According to PET-MAD-S 1.6 (machine-learned potential), rhombohedral ordered Hf0.4Ti0.6C in #166 has a ΔE_f of -1.05 eV per atom.
At the rev-vdW-DF2 level, trigonal As4NI in #156 shows a ΔE_f of 0.27 eV per atom.
According to DFT (PBEsol), CoFe2Ni in P4mm (remark: doubtful: it includes the strain energy of another functional's geometry) has a ΔE_f of 0.05 eV per atom.
According to DFT (PBE), orthorhombic ordered Mg0.5Zn0.5O in #31 has a ΔE_f of -2.02 eV per atom.
At the rev-vdW-DF2 level, hexagonal MoSnS2Te2 in #187 shows a ΔE_f of -0.26 eV per atom.
At the PBE+D3(BJ) level, trigonal TiSn2S4Se2 in #156 shows a ΔE_f of -0.73 eV per atom.
According to r2SCAN+rVV10, Re4S2Se3Te3 in P3m1 has a ΔE_f of -0.05 eV per atom.
According to rev-vdW-DF2, rhombohedral CdTiCl6 in #166 has a ΔE_f of -1.43 eV per atom.
At the PBE+D3 level, rhombohedral BaSnO3 in #155 (remark: doubtful: it includes the strain energy of another functional's geometry) shows a ΔE_f of -1.92 eV per atom.
According to LAK, hexagonal Ir2N in #194 (remark: doubtful: it includes the strain energy of another functional's geometry) has a ΔE_f of 1.01 eV per atom.
At the DFT (PBE) level, InGaAlP3 in P3m1 shows a ΔE_f of -0.40 eV per atom.
According to DFT-LDA, rhombohedral AuO2 in #166 (remark: doubtful: it includes the strain energy of another functional's geometry) has a ΔE_f of 0.07 eV per atom.